Computed values

CaHfIr in P4/nmm, (100) surface, 11.2 Å film; DFT-PBEsol; vacuum work function 3.35 eV
(1 0 0)-oriented Pt$_2$MnSc surface in I4/mmm, 8.2 Å thick layer; TM; vacuum work function 4.16 eV
GaMo$_2$C, (10$\bar{1}$0) slab, ≈8-Å-thick layer; HISS; vacuum work function 4.21 eV
(0 0 1)-oriented AlAu$_5$Pd$_6$ surface in Immm, 18.7 Å thick layer; DFT-PBEsol; vacuum work function 5.27 eV
Ni3In in I4/mmm, (100) surface, 7.5 Å film; DFT-r2SCAN; vacuum work function 4.63 eV
(1 0 0)-oriented CuIr$_2$Sc$_3$ surface in Cmmm, 4.6 Å thick layer; DFT (LDA); vacuum work function 3.20 eV
Ba3Pt7Ga2 in C2/m, (100) surface, 13.8 Å film; rev-vdW-DF2; vacuum work function 3.60 eV
Ba4ZnO in Cmcm, (100) surface, 10.2 Å film; DFT-r2SCAN; vacuum work function 2.22 eV
(1 0 0)-oriented CuBa$_2$N$_2$ surface in I4/mmm, 8.0 Å thick layer; DFT-r2SCAN; vacuum work function 1.71 eV
HfSbTe$_4$ in C2/m, freestanding sheet, layer count 1; vdW-DF3-opt2; vacuum work function 5.48 eV
(1 1 0)-oriented MoW$_2$ZrN$_2$ surface in P4mm, 6.4 Å thick layer; DFT-PBEsol; vacuum work function 3.97 eV
(1 1 0)-oriented MoTa$_3$ surface in Fm$\bar{3}$m, 4.6 Å thick layer; DFT-HSE06; vacuum work function 4.59 eV